Computed values

crystal & space group & case & functional & result \\
\hline
PtSrNaH6 & F-43m & - & anisotropic Eliashberg theory in r²SCAN & superconducting temperature by anisotropic Eliashberg theory in r2SCAN 0.5 K \\
Na4SbP3O12 & R32 & - & DFT-r2SCAN & electronic permittivity 2.51 \\
OsMgCaH6 & F-43m & - & DFT-r2SCAN & scattering efficiency of the strongest Raman line between 1800 and 2800 cm⁻¹ 635.7 10⁻⁹ per cm and steradian \\
ScGaC3N6 & P-6c2 & - & DD-r²SCANH with spin-orbit coupling & computed band gap 3.5 eV \\
Zn3F7 & Pmmm & wavelength: 633, thickness: 10 & PBEsol, from the optical spectrum & plasma energy of the free electrons 2.14 eV \\
CdK6Te4 & P63mc & - & r²SCAN+rVV10 & net moment 0.0 μB/atom \\
Th2CuN3 & R-3m & - & DFT-r2SCAN & energy of formation -1.4 eV/atom \\
BaBr2Cl4 & C2/m & - & DFT-r2SCAN & energy of formation -1.3 eV/atom \\